compound; space group; method; result
ScHg4H3; P3m1, trigonal; r2SCAN+rVV10; "plasmonic quality −ε1/ε2 at 633 nm 0.00; reflectance at 633 nm 60 %; contrast of the reflectance between polarisations at 633 nm 6 points"
LuHI; R-3m, rhombohedral; r2SCAN+rVV10; "plasmonic quality −ε1/ε2 at 633 nm 0.00; reflectance at 633 nm 26 %; transmittance of daylight through a film 10 nm thick 52 %; contrast of the reflectance between polarisations at 633 nm 5 points"
ordered Ta0.5Nb0.5NCl; P21/m, monoclinic; r2SCAN+rVV10; "plasmonic quality −ε1/ε2 at 633 nm 0.00; reflectance at 633 nm 29 %"
KTaTe2; P21/m; r2SCAN+rVV10; "plasmonic quality −ε1/ε2 at 633 nm 0.00; reflectance at 633 nm 31 %; transmittance of daylight through a film 10 nm thick 53 %; contrast of the reflectance between polarisations at 633 nm 3 points"
SnSb2Te; R3m, rhombohedral; r²SCAN; "plasmonic quality −ε1/ε2 at 633 nm 0.00; reflectance at 633 nm 56 %; transmittance of daylight through a film 10 nm thick 15 %; contrast of the reflectance between polarisations at 633 nm 10 points; mean ε2 of the transitions between bands from 800 to 2500 nm 22.5; mean absorption of a small sphere in water from 700 to 1350 nm 2.7 μm² per μm³"
Li2YS2; P63/mmc; r2SCAN+rVV10; "plasmonic quality −ε1/ε2 at 633 nm 0.00; reflectance at 633 nm 25 %"
MgRu6P4; P-6m2, hexagonal; r2SCAN+rVV10; "plasmonic quality −ε1/ε2 at 633 nm 0.00; reflectance at 633 nm 53 %"
KTlGe; P63/mmc, hexagonal; r2SCAN+rVV10; "plasmonic quality −ε1/ε2 at 633 nm 0.00; reflectance at 633 nm 37 %; transmittance of daylight through a film 10 nm thick 29 %; contrast of the reflectance between polarisations at 633 nm 32 points"
ScHBr; R-3m, rhombohedral; r2SCAN+rVV10; "plasmonic quality −ε1/ε2 at 633 nm 0.00; reflectance at 633 nm 33 %"
K2AuC6; P-3m1, trigonal; r2SCAN+rVV10; plasmonic quality −ε1/ε2 at 633 nm 0.00
ZrTe; P-6m2; r2SCAN+rVV10; "plasmonic quality −ε1/ε2 at 633 nm 0.00; reflectance at 633 nm 44 %; transmittance of daylight through a film 10 nm thick 31 %; contrast of the reflectance between polarisations at 633 nm 4 points; mean ε2 of the transitions between bands from 800 to 2500 nm 21.1; mean absorption of a small sphere in water from 700 to 1350 nm 4.3 μm² per μm³"
Be3TiN3; P-6m2, hexagonal; r2SCAN+rVV10; "plasmonic quality −ε1/ε2 at 633 nm 0.00; reflectance at 633 nm 31 %"
BaBiSb; P21/m, monoclinic; r2SCAN+rVV10; "plasmonic quality −ε1/ε2 at 633 nm 0.00; reflectance at 633 nm 47 %; transmittance of daylight through a film 10 nm thick 25 %; contrast of the reflectance between polarisations at 633 nm 16 points"
pilsenite (Bi4Te3); R-3m, rhombohedral; r2SCAN+rVV10; "plasmonic quality −ε1/ε2 at 633 nm 0.00; reflectance at 633 nm 69 %; contrast of the reflectance between polarisations at 633 nm 2 points"
BaAuSb; P63/mmc, hexagonal; r²SCAN; "plasmonic quality −ε1/ε2 at 633 nm 0.00; reflectance at 633 nm 51 %; transmittance of daylight through a film 10 nm thick 24 %; contrast of the reflectance between polarisations at 633 nm 8 points; mean ε2 of the transitions between bands from 800 to 2500 nm 8.7; mean absorption of a small sphere in water from 700 to 1350 nm 2.2 μm² per μm³"
beta-silver telluride; P21/c, monoclinic; r2SCAN+rVV10; "plasmonic quality −ε1/ε2 at 633 nm 0.00; reflectance at 633 nm 43 %; transmittance of daylight through a film 10 nm thick 28 %; contrast of the reflectance between polarisations at 633 nm 4 points; mean ε2 of the transitions between bands from 800 to 2500 nm 4.7; mean absorption of a small sphere in water from 700 to 1350 nm 1.8 μm² per μm³"
tantalum phosphide; I41md, tetragonal; r²SCAN; "plasmonic quality −ε1/ε2 at 633 nm 0.00; reflectance at 633 nm 47 %; transmittance of daylight through a film 10 nm thick 24 %; contrast of the reflectance between polarisations at 633 nm 2 points; mean ε2 of the transitions between bands from 800 to 2500 nm 27.6; mean absorption of a small sphere in water from 700 to 1350 nm 4.2 μm² per μm³"
pyrite-type platinum diantimonide; -; r²SCAN; "plasmonic quality −ε1/ε2 at 633 nm 0.00; reflectance at 633 nm 56 %; transmittance of daylight through a film 10 nm thick 11 %; contrast of the reflectance between polarisations at 633 nm 0 points; mean ε2 of the transitions between bands from 800 to 2500 nm 14.5; mean absorption of a small sphere in water from 700 to 1350 nm 1.8 μm² per μm³"
TiPtSi; Pnma, orthorhombic; r²SCAN; "plasmonic quality −ε1/ε2 at 633 nm 0.00; reflectance at 633 nm 52 %; transmittance of daylight through a film 10 nm thick 22 %; contrast of the reflectance between polarisations at 633 nm 16 points; mean ε2 of the transitions between bands from 800 to 2500 nm 33.8; mean absorption of a small sphere in water from 700 to 1350 nm 3.5 μm² per μm³"
Mg2BC; P63/mmc, hexagonal; r2SCAN+rVV10; "plasmonic quality −ε1/ε2 at 633 nm 1.77; reflectance at 633 nm 77 %"
Zr2Se; P63/mmc; r2SCAN+D4; "plasmonic quality −ε1/ε2 at 633 nm 0.00; reflectance at 633 nm 49 %; share of sunlight that a flat surface absorbs 52 %"
Tl2PdSe2; Pbam, orthorhombic; r2SCAN+rVV10; "plasmonic quality −ε1/ε2 at 633 nm 0.00; reflectance at 633 nm 47 %; transmittance of daylight through a film 10 nm thick 34 %; contrast of the reflectance between polarisations at 633 nm 25 points"
costibite cobalt antimony sulfide; Pmn21, orthorhombic; r²SCAN; "plasmonic quality −ε1/ε2 at 633 nm 0.00; reflectance at 633 nm 50 %; transmittance of daylight through a film 10 nm thick 22 %; contrast of the reflectance between polarisations at 633 nm 3 points; mean ε2 of the transitions between bands from 800 to 2500 nm 4.0; mean absorption of a small sphere in water from 700 to 1350 nm 1.4 μm² per μm³"
yttrium platinum bismuthide; F-43m, cubic; r²SCAN; "plasmonic quality −ε1/ε2 at 633 nm 0.00; reflectance at 633 nm 49 %; transmittance of daylight through a film 10 nm thick 21 %; contrast of the reflectance between polarisations at 633 nm 0 points"